First-principles data

LiCu7O4 (C2/m) | PBEsol0 | calculated band gap 3.07 eV
HfSe3 (P21/m), -0.75% uniaxial strain along [010] | HSE06+D3 | volume 23.6 Å3/atom
HfZr2Co9 (R-3m), biaxially strained by -1% in the (0001) plane | r2SCAN | density of electronic states g(E) within roughly 0.4 eV on either side of the Fermi level 1.359 states/eV per atom | E(ε) − E(0) 3.415 meV per atom | ⟨σ∥⟩ (tension positive) -4.599 GPa
RbAmO2F2 (R-3m), biaxially strained by +2.25% in the (11-20) plane | HSE06 | largest on-site spin moment 3.521 Bohr magnetons